According to r2SCAN+rVV10, In$_{4}$BAs$_{5}$ [R3m, rhombohedral] has an E$_{f}$ of -0.09 eV per atom.
At the HSE06 level, Al3PAsSb [P3m1] shows an E$_{f}$ of -0.49 eV per atom.
At the optB86b-vdW level, ordered W$_{0.5}$Mo$_{0.5}$C [P$\bar{6}$, hexagonal] shows an E$_{f}$ of 0.07 eV per atom.
According to PBEsol, In$_{3}$Al$_{4}$P$_{4}$Bi$_{3}$ [R3m, rhombohedral] has an E$_{f}$ of -0.12 eV per atom.
At the PBEsol level, Zr3AuN [Pm-3m] shows an E$_{f}$ of -1.08 eV per atom.
At the PBEsol level, VTaNbIr [F$\bar{4}$3m, cubic] shows an E$_{f}$ of -0.35 eV per atom.
At the PBEsol level, Mg$_{3}$Lu [Fm$\bar{3}$m, cubic] shows an E$_{f}$ of -0.02 eV per atom.
According to rev-vdW-DF2, Hf$_{3}$NbTa$_{4}$Ge$_{4}$ [Amm2, orthorhombic] (remark: doubtful: it includes the strain energy of another functional's geometry) has an E$_{f}$ of -0.52 eV per atom.